Computed values

Task: estimate the PBE0-D3(BJ)//ωB97X-D3(BJ) result for the reactant complex (RC) for the addition reaction MoO2Br2 + NH3 → MoO(NH2)(OH)Br2 in the gas phase (singlet) (remark: not checked against measurements).
Answer: ΔH_298 with respect to the isolated reactants -65.4 kJ/mol

Task: estimate the PW6B95-D3(BJ)//ωB97X-D3(BJ) result for the reactant complex of the gas-phase addition MoO2Cl2 + H2O → MoO(OH)2Cl2 (singlet) (remark: not checked against measurements).
Answer: ΔH_298 with respect to the isolated reactants -31.1 kJ/mol

Task: estimate the r2SCAN-D4//ωB97X-D3(BJ) result for the product complex of the gas-phase ligand exchange Nb((CH3)3CN)(N(CH3)2)3 + Al(CH3)3 → Nb((CH3)3CN)(N(CH3)2)2(CH3) + Al(N(CH3)2)(CH3)2 (singlet) (remark: not checked against measurements).
Answer: ΔH_298 with respect to the isolated reactants -148.0 kJ/mol

Task: estimate the ωB97M-V//ωB97X-D3(BJ) result for the reactant complex of the gas-phase reaction HfCpCl3 + SiF(OSiH3)3 → HfCl3F + Si(OSiH3)3(cyclo[CHCHCHCHCH]) (singlet; second reactant: a molecular model of a fluoride; surface modeled: silica) (remark: not checked against measurements).
Answer: ΔH_298 with respect to the isolated reactants -32.7 kJ/mol

Q: What does PBE0-D3(BJ)//ωB97X-D3(BJ) give for the product complex of the gas-phase abstraction WH2Cp2 + OH → WHCp2 + H2O (doublet) (remark: not checked against measurements; strong spin-orbit coupling is left out)?
A: The ΔH_298 with respect to the isolated reactants is -206.9 kJ/mol.

Q: What does ωB97M-V//ωB97X-D3(BJ) give for the product adduct of the vapor-phase abstraction step RhF6 + CH3 → RhF5 + CH3F (triplet) (remark: not checked against measurements)?
A: The ΔH_298 with respect to the isolated reactants is -412.0 kJ/mol.

Q: What does ωB97M-V//ωB97X-D3(BJ) give for the entrance-channel complex of the gas-phase Ti(CH3)Cl3 + BH3 → TiH(CH3)Cl2 + BH2Cl exchange reaction (singlet) (remark: not checked against measurements)?
A: The ΔH_298 with respect to the isolated reactants is -126.2 kJ/mol.

Q: What does PBE0-D3(BJ)//ωB97X-D3(BJ) give for the reactant complex of the gas-phase reaction HN(CH3)2 + Si(OH)(OSiH3)3 → H2O + Si(OSiH3)3(N(CH3)2) (singlet; second reactant: a molecular model of a lone silanol; surface modeled: silica) (remark: not checked against measurements)?
A: The ΔH_298 with respect to the isolated reactants is -27.5 kJ/mol.

Task: estimate the ωB97M-V//ωB97X-D3(BJ) result for the reactant complex of the gas-phase reaction HfCp2Cl2 + Si(OH)2(OSiH3)2 → Hf(OSi(OH)(OSiH3)2)CpCl2 + CpH (singlet; second reactant: a molecular model of a geminal silanol; surface modeled: silica) (remark: not checked against measurements).
Answer: ΔH_298 with respect to the isolated reactants -42.9 kJ/mol

Task: estimate the ωB97M-V//ωB97X-D3(BJ) result for an intermediate of the gas-phase ligand exchange NbF5 + BH3 → NbHF4 + BH2F (singlet, with both the old and the new bonds) (remark: not checked against measurements).
Answer: ΔH_298 with respect to the isolated reactants -53.8 kJ/mol

Task: estimate the PW6B95-D3(BJ)//ωB97X-D3(BJ) result for the reactant complex of the gas-phase reaction Si(CH3)3(NHSi(CH3)3) + Si(OH)(CH3)(OSiH3)2 → Si(CH3)(OSiH3)2(OSi(CH3)3) + Si(CH3)3(NH2) (singlet; second reactant: a molecular model of a silanol beside a methyl; surface modeled: a low-k organosilicate) (remark: not checked against measurements).
Answer: ΔH_298 with respect to the isolated reactants -41.2 kJ/mol

Q: What does ωB97M-V//ωB97X-D3(BJ) give for the reactant complex (Mo(CO)5 + Si(OH)(NH2)3 → MoH(OSi(NH2)3)(CO)5, gas phase) (singlet; second reactant: a molecular model of a silanol on nitride; surface modeled: silicon nitride) (remark: not checked against measurements)?
A: The ΔH_298 with respect to the isolated reactants is -120.1 kJ/mol.